Task: estimate the DFT (r2SCAN) result for LaRhH [Cmcm].
Answer: net magnetization 0.00 Bohr magnetons per atom

Q: What does a search for surface states (r²SCAN) give for cubic BSb (remark: a learned potential puts a cut that couldn't be used 0.27 J/m² lower)?
A: The calculated intrusion of empty surface bands into the bulk gap is 0.66 eV, the calculated intrusion of filled surface bands into the bulk gap is 0.00 eV and the calculated total in-gap energy width of surface states is 0.66 eV.

Task: estimate the DFT (r2SCAN) result for AuCu3-type YIn3.
Answer: net magnetization 0.00 Bohr magnetons per atom

Task: estimate the DFT (r2SCAN) result for YCl [No. 166] (remark: the magnetic order is undecided).
Answer: maximum magnetic moment on an individual atom 0.27 μB, volume magnetization μ_0M 0.17 T, absolute DOS spin polarization at E_F 80 % and energy gain of the FM state over the most stable alternative spin configuration 1 meV per magnetic atom

Task: estimate the DFT (r2SCAN) result for Ca3Ag3In8 [No. 71].
Answer: ρ_calc 6.65 g/cm³, energy relative to the most stable decomposition products 18 meV per atom, energy of cohesion 2.82 eV per atom and density of states at the Fermi energy 0.24 per eV per atom

Q: What does r²SCAN+U give for MnVO4 [No. 63]?
A: The formation energy per atom is -2.19 eV per atom.

Q: What does r²SCAN+rVV10 give for CaCdSe2 [No. 115]?
A: The ρ_calc is 4.09 g/cm³, the energy relative to the most stable decomposition products is 206 meV per atom and the energy of cohesion is 3.56 eV per atom.

Q: What does DFT (r2SCAN) give for the MgBe2P2 (0001) surface [No. 164]?
A: The E_vac − E_VBM is 4.77 eV.